Calculated properties

Calculations on tetragonal Cu8Si(100) surface (space group I4/mmm) (slab thickness = 15.0 Å) with HSE06 hybrid DFT (remark: doubtful: it includes the strain energy of another functional's geometry) yield a surface formation energy of 1.46 J m⁻².